Calculated properties

tetragonal InMgZr$_6$ (P4/mmm) by r2SCAN => CIE L* 79, CIELAB a* (+ red, − green) 2, CIE 1976 b* coordinate 4, C* 4
orthorhombic Ir$_2$MgTa (Pmmm) by r2SCAN => CIE L* 75, CIELAB a* (+ red, − green) 2, CIE 1976 b* coordinate 0.00, C* 2
orthorhombic B$_2$Hf$_2$In (Cmmm) by r2SCAN => CIE L* 76, CIELAB a* (+ red, − green) -2, CIE 1976 b* coordinate -2, C* 3
tetragonal BaGe$_2$Ir$_2$ (I4/mmm) by r2SCAN => CIE L* 71, CIELAB a* (+ red, − green) 7, CIE 1976 b* coordinate 1, C* 7
tetragonal HfMoN (P4/nmm) by r2SCAN => CIE L* 70, CIELAB a* (+ red, − green) 6, CIE 1976 b* coordinate -6, C* 9
La4RhSe3 (Cmmm) by r2SCAN+rVV10 => CIE L* 59, CIELAB a* (+ red, − green) 5, CIE 1976 b* coordinate -8, C* 9
tetragonal HfPRh$_5$ (P4/mmm) by r2SCAN => CIE L* 76, CIELAB a* (+ red, − green) 2, CIE 1976 b* coordinate -5, C* 5
tetragonal HfNbZn$_6$ (P4/mmm) by r2SCAN => CIE L* 70, CIELAB a* (+ red, − green) 4, CIE 1976 b* coordinate -2, C* 5
cubic FeLa$_6$Sn$_2$ (Fm$\bar{3}$m) by r2SCAN => CIE L* 76, CIELAB a* (+ red, − green) -3, CIE 1976 b* coordinate -3, C* 4
NbV3C2P2 (P3m1) by r2SCAN => CIE L* 77, CIELAB a* (+ red, − green) 0.00, CIE 1976 b* coordinate 4, C* 4
Y3IrSn (Cmcm) by r2SCAN => CIE L* 76, CIELAB a* (+ red, − green) -2, CIE 1976 b* coordinate 7, C* 7
tetragonal Pt$_4$Ru (I4/m) by r2SCAN => CIE L* 90, CIELAB a* (+ red, − green) 1, CIE 1976 b* coordinate 1, C* 2